With HSE06, we obtain for tetragonal Fe4HfSi3 (space group P4/mmm, No. 123) (-2% (001) biaxial strain) an E(ε) − E(0) of 16.02 meV atom⁻¹ and a half-trace of the in-plane stress tensor (compression negative) of -11.74 GPa.